First-principles data

Crystal & Space group & Case & Method & Remark & Result \\
\hline
hafnon (HfSiO4) & - & pair made of La incorporated on the Hf sublattice and H in an interstitial position, lowest-energy structure taken separately for each charge & DD-r²SCAN & not checked against measurements & relaxation volume (charge 0) 19.2 Å³; slope of the formation energy with tensile biaxial strain in the (001) plane (charge 0) -440 meV/%; slope of the formation energy with tensile strain under uniaxial stress along [100] (charge 0, minimum over orientations) -244 meV/%; slope of the formation energy with tensile strain under uniaxial stress along [100] (charge 0, maximum over orientations) -173 meV/% \\
wurtzite GaN & P63mc & As on N's site next to Li on Ga's site, in its lowest form at each charge & r2SCAN & not checked against measurements & relaxation volume (charge -2, Fermi level at the valence band top) 15.8 Å³; relaxation volume (charge -2, Fermi level at the conduction band bottom) 4.4 Å³; slope of the formation energy with tensile biaxial strain in the (001) plane (charge -2, Fermi level at the valence band top) -266 meV/%; slope of the formation energy with tensile strain under uniaxial stress along [100] (charge -2, Fermi level at the valence band top) -90 meV/% \\